HSE06 gives the (101) surface of Tl2TiO3 (space group Pnma) (ending in Tl over Tl and O, from the bulk band edges) an ionization potential of 5.07 eV.

HSE06 gives the SrP2 (11-1) surface (space group P2_1/c, monoclinic) (outermost layer P, subsurface P and Sr, from the bulk band edges) an ionization potential of 3.83 eV.

r2SCAN predicts that the Mn2LaSi2B (100) surface (space group P4/mmm, tetragonal) (outermost layer half a layer of MnSi2, subsurface LaMnB) has a tensile surface stress τ averaged over in-plane directions of 0.1 N/m.

r2SCAN gives the infinite-layer CuCaO2 (100) surface (outermost layer CuO, subsurface CaO, from the bulk band edges) an E_vac − E_CBM of 5.50 eV.